Calculated properties

## MnTi4Se8 (R-3m, #166)
rev-vdW-DF2 results
remark: doubtful: it includes the strain energy of another functional's geometry
ΔEf: -1.03 eV per atom